Zr5Si2Bi (I4/mcm) / DFT (r2SCAN) / density of states at the Fermi level with spin-orbit coupling 0.77 per eV per atom